DFT results

Ga$_{4}$CoRh$_{2}$La(11-20) surface (R-3m, No. 166), 4.2 Å slab; HSE; calculated bandgap: 0.00 eV
NiPd$_{3}$ (C2/m, No. 12), Fe dopant on a Pd site ($\mathrm{Fe_{Pd}}$) (site 1 of 3), substitution level 1/24; N12; density of electronic states g(E) within roughly 0.4 eV on either side of the Fermi level: 1.478 states/eV per atom; spin polarization near the Fermi level: -37.51 %; total magnetic moment per cell: 14.96 μ_B; largest local spin magnetic moment μ$_{spin}$: 3.057 μ_B
powellite (calcium molybdate), (001) surface, 11.3 Å slab; rev-vdW-DF2 (remark: doubtful: it includes the strain energy of another functional's geometry); surface energy per unit area: 0.61 J m⁻²
Pt$_{5}$Rh$_{4}$ (I4/mmm, No. 139); LDA (VWN); density of electronic states g(E) within roughly 0.4 eV on either side of the Fermi level: 1.627 states/eV per atom
MnMg$_{13}$(110) surface (C2/m, No. 12), 14.2 Å slab; rMS-RPBEl (remark: not the ground state); density of electronic states g(E) within roughly 0.2 eV on either side of the Fermi level: 0.494 states/eV per atom; largest local spin magnetic moment μ$_{spin}$: 3.752 μ_B
VBaKF$_{6}$ (P3m1, No. 156), neutral Li interstitial ($\mathrm{Li_{i}}$), 27-atom simulation cell; PBEsol+U; total magnetic moment per cell: 7 μ_B; largest local spin magnetic moment μ$_{spin}$: 2.327 μ_B
AlGa$_{3}$As$_{3}$Sb (R3m, No. 160); r²SCAN; heat of formation: -0.40 eV/atom
Al$_{5}$Co$_{2}$Ru$_{3}$ (P2/m, No. 10); r²SCAN; mean interatomic distance between ruthenium and its 8 nearest neighbouring atoms: 2.550 Å
AuCrSe$_{4}$ (P2/m, No. 10), neutral vacancy on the Au sublattice ($\mathrm{V_{Au}}$), 24-atom simulation cell; HSE; calculated electronic gap between occupied and empty levels: 0.000 eV
Y$_{6}$Te$_{3}$Se$_{2}$ (C2/m, No. 12), S dopant on a Se site ($\mathrm{S_{Se}}$), substitution level 1/6; DFT-LDA; density of electronic states g(E) within roughly 0.4 eV on either side of the Fermi level: 0.634 states/eV per atom
Ag$_{3}$Pt (P-6m2, No. 187), Ni dopant on a Pt site ($\mathrm{Ni_{Pt}}$), substitution level 1/9; HSE; density of electronic states g(E) within roughly 0.4 eV on either side of the Fermi level: 0.291 states/eV per atom
Ta$_{2}$CoMnCa$_{4}$O$_{12}$ (P-1, No. 2); r²SCAN; mean interatomic distance between cobalt and its 6 nearest neighbouring atoms: 2.065 Å
SrTl3 (Pm-3m), (111) surface, 11.3 Å film; r²SCAN+SOC (remark: doubtful: the cells may differ in a second way, such as a distortion that only some of them made, so their differences needn't come from the stated change); density of electronic states g(E) within roughly 0.2 eV on either side of the Fermi level: 0.631 states/eV per atom
NiPd$_{2}$, (001) surface slab, film thickness ~12 Å, {110}-oriented with respect to the parent cubic axes, Cu in place of the outermost Pd; GGA-PBEsol; E$_{vac}$ − E$_{F}$: 4.62 eV
Ga$_{4}$PdPt$_{3}$Ba$_{2}$ (C222, No. 21), neutral vacancy on the Ga sublattice ($\mathrm{V_{Ga}}$) (site 2 of 3), 30-atom simulation cell; HSE12; density of electronic states g(E) within roughly 0.4 eV on either side of the Fermi level: 0.381 states/eV per atom
AlB3PAs3 (Pm), neutral As vacancy (site 2 of 3), 32-atom cell; GFN1-xTB (tight binding); density of electronic states g(E) within roughly 0.4 eV on either side of the Fermi level: 0.125 states/eV per atom